Computed values

Cs2CuInBi2 [Ibam] by r²SCAN+rVV10 => formation energy -0.28 eV per atom